Calculated properties

We ran r²SCAN on trigonal CaCdF₆Sn (space group No. 149) and found that its r2SCAN gap without the coupling is 3.51 eV.
We ran r²SCAN on monoclinic O₁₂Rb₂SnW₃ (space group No. 5) and found that its r2SCAN gap without the coupling is 3.40 eV.